First-principles data

We ran r2SCAN meta-GGA on monoclinic Ag3S2Br2 (C2/m) and found that its nearest neighbours (S–S) is 2.03 Å, its nearest neighbours (Ag–S) is 2.51 Å and its nearest neighbours (Ag–Br) is 2.83 Å.
We ran r2SCAN meta-GGA on triclinic KZn2(HPO4)(PO4) (P-1) and found that its nearest neighbours (H–O) is 1.00 Å, its nearest neighbours (P–O) is 1.52 Å, its nearest neighbours (Zn–O) is 1.90 Å and its nearest neighbours (K–O) is 2.70 Å.
We ran r2SCAN meta-GGA on orthorhombic MgNiAl (Imma) and found that its nearest neighbours (Ni–Al) is 2.47 Å and its nearest neighbours (Mg–Ni) is 2.75 Å.
When tetragonal Sc3Ag2Al (P4/mmm) is calculated with r2SCAN meta-GGA, the nearest neighbours (Sc–Ag) is 2.91 Å and the nearest neighbours (Sc–Al) is 2.94 Å.
We ran r2SCAN meta-GGA on Sc4Sb3P (Cmmm) and found that its nearest neighbours (Sc–P) is 2.75 Å and its nearest neighbours (Sc–Sb) is 2.88 Å.
We ran r²SCAN+rVV10 on KYTeSe (R3m) and found that its nearest neighbours (Y–Se) is 2.91 Å, its nearest neighbours (Y–Te) is 3.07 Å and its nearest neighbours (K–Se) is 3.31 Å.
When tetragonal Ti8Ni3Ag (P4/mmm) is calculated with r2SCAN meta-GGA, the nearest neighbours (Ti–Ni) is 2.60 Å, the nearest neighbours (Ti–Ti) is 2.78 Å and the nearest neighbours (Ti–Ag) is 2.90 Å.
When Ba2InGa3Al4 (P-4m2) is calculated with r2SCAN meta-GGA, the nearest neighbours (Ga–Al) is 2.62 Å, the nearest neighbours (In–Al) is 2.76 Å and the nearest neighbours (Ba–Al) is 3.51 Å.
We ran r2SCAN meta-GGA on monoclinic TlZrF5 (P21/c) and found that its nearest neighbours (Zr–F) is 2.01 Å and its nearest neighbours (Tl–F) is 2.69 Å.
When triclinic NiTe4O12 (P1) is calculated with r²SCAN+U, the nearest neighbours (Te–O) is 1.86 Å and the nearest neighbours (Ni–O) is 2.02 Å.
When orthorhombic Ca2CuGe2Si (Fmmm) is calculated with r2SCAN meta-GGA, the nearest neighbours (Cu–Si) is 2.26 Å, the nearest neighbours (Cu–Ge) is 2.34 Å, the nearest neighbours (Ca–Ge) is 3.18 Å and the nearest neighbours (Ca–Si) is 3.19 Å.
We ran r²SCAN+rVV10 on orthorhombic K4Au2SbAs (Amm2) and found that its nearest neighbours (Au–As) is 2.50 Å, its nearest neighbours (Au–Sb) is 2.65 Å, its nearest neighbours (K–K) is 3.36 Å and its nearest neighbours (K–As) is 3.40 Å.
When In5Ga3 (Cmmm) is calculated with r2SCAN meta-GGA, the nearest neighbours (Ga–Ga) is 2.79 Å, the nearest neighbours (In–Ga) is 3.09 Å and the nearest neighbours (In–In) is 3.20 Å.
We ran r2SCAN meta-GGA on orthorhombic Ca3Pd2Ge2 (Pbcm) and found that its nearest neighbours (Pd–Ge) is 2.56 Å, its nearest neighbours (Ca–Pd) is 2.99 Å and its nearest neighbours (Ca–Ge) is 3.02 Å.
We ran r2SCAN meta-GGA on La3Ag3In (C2/m) and found that its nearest neighbours (Ag–In) is 2.75 Å, its nearest neighbours (Ag–Ag) is 2.82 Å and its nearest neighbours (La–Ag) is 3.27 Å.
We ran r2SCAN meta-GGA on Bi2ScAlO6 (P21/c) and found that its nearest neighbours (Al–O) is 1.93 Å, its nearest neighbours (Sc–O) is 2.10 Å and its nearest neighbours (Bi–O) is 2.31 Å.
We ran r²SCAN+U on hexagonal Sn5W8O22 (P63/m) and found that its nearest neighbours (W–O) is 1.81 Å and its nearest neighbours (Sn–O) is 2.10 Å.
We ran r2SCAN meta-GGA on orthorhombic VNiAs (Pnma) and found that its nearest neighbours (Ni–As) is 2.32 Å and its nearest neighbours (V–As) is 2.54 Å.
When Y2Sc3Rh2 (C2/m) is calculated with r2SCAN meta-GGA, the nearest neighbours (Sc–Rh) is 2.67 Å and the nearest neighbours (Y–Rh) is 2.89 Å.
When triclinic vanadium dioxide fluoride (VO2F) (P1) is calculated with r2SCAN meta-GGA, the nearest neighbours (V–O) is 1.60 Å and the nearest neighbours (V–F) is 1.84 Å.
We ran r²SCAN+rVV10 on RbCaYCl6 (P-31c) and found that its nearest neighbours (Y–Cl) is 2.64 Å, its nearest neighbours (Ca–Cl) is 2.73 Å and its nearest neighbours (Rb–Cl) is 3.24 Å.
We ran r²SCAN+rVV10 on triclinic C12H9BBr6MoN4O2 (P-1) and found that its nearest neighbours (Mo–C) is 1.92 Å.
When Ba2CaMnN4 (Pbca) is calculated with r2SCAN meta-GGA, the nearest neighbours (Mn–N) is 1.72 Å, the nearest neighbours (Ca–N) is 2.38 Å and the nearest neighbours (Ba–N) is 2.65 Å.
When BaSrCaWO6 (P222) is calculated with r2SCAN meta-GGA, the nearest neighbours (W–O) is 1.91 Å, the nearest neighbours (Ca–O) is 2.27 Å, the nearest neighbours (Sr–O) is 2.55 Å and the nearest neighbours (Ba–O) is 2.72 Å.